| Formula | System | Theory | Remark | d_TS(C–H), reacting atoms [Å] | d_TS(H–Ru), reacting atoms [Å] | d_TS(C–Ru), reacting atoms [Å] |
|---|---|---|---|---|---|---|
| bare (0001) face of ruthenium | reaction Ru(dmpd)2 → C14H21Ru* + H* (by C-H scission; Ru(dmpd)2 = bis(2,4-dimethylpentadienyl)ruthenium) at a full inhibitor layer of (dimethylamino)trimethylsilane (bound by SiMe3(NMe2) → SiC5H14N* + ½ H2; 1.9 per nm²), less one molecule per cell,, surface cell area 1.57 nm² | r2SCAN+rVV10 | the inhibitors move aside, over an unknown barrier | 1.40 | 1.80 | 2.15 |